- VB3 (R-3m): GGA-PBEsol incompressibility 248 GPa
- Pt2Sc3Mg (P4/mmm): PET-MAD-S 1.6 (machine-learned potential) incompressibility 83 GPa
- PdAu (Pmmn): PET-OMAD-S (machine-learned potential) incompressibility 180 GPa
- Sc2Se3 (P2_1/m): PET-MAD-S 1.6+D3(BJ) (machine-learned potential) incompressibility 47 GPa
- HgAu2SiTe4 (I-42m): GGA-PBEsol incompressibility 55 GPa
- SnCuPdZr (F-43m): HSE12s incompressibility 141 GPa
- Ag2In2SSe3 (C2): HISS incompressibility 53 GPa
- Li2Ba2ZrSe3S2 (C2/m): PET-OMat-S (machine-learned potential) incompressibility 38 GPa
- Bi3InTl3Ba4As (Cm): r²SCAN incompressibility 29 GPa
- Ba3CaSbTe2Cl (Immm): GGA-PBEsol incompressibility 31 GPa
- Be2CuScTe4 (I-42m): GGA-PBEsol incompressibility 54 GPa
- MgSiPAs (I2_12_12_1): GGA-PBEsol incompressibility 69 GPa
- TlCs3F4 (R3m): GGA-PBEsol incompressibility 21 GPa
- Mg2Zn2SnGeO8 (C2/m): GGA-PBEsol incompressibility 154 GPa
- RuLa2NaO6 (C2/m): HSEsol (remark: not the ground state) incompressibility 110 GPa
- chalcopyrite MgGeAs2: PET-OMAD-S (machine-learned potential) incompressibility 55 GPa
- TiSn2Se6 (C2/m): rVV10 incompressibility 37 GPa
- IrCsSe2 (R3m): SevenNet-l3i5 (machine-learned potential) incompressibility 59 GPa
- ZnZrO3 (R3c): GGA-PBEsol incompressibility 172 GPa
- AuNb4 (C2/m): MACE-MPA-0 (machine-learned potential) incompressibility 202 GPa
- YAgSeTe (R-3m): PET-OMat-S (machine-learned potential) incompressibility 51 GPa
- PbGaV4 (P4/mmm): HSE incompressibility 162 GPa
- BiAg2NaBr3Cl3 (P1): PET-OMat-S (machine-learned potential) incompressibility 17 GPa
- Ni3La2Ge (P-6m2): HISS+SOC incompressibility 92 GPa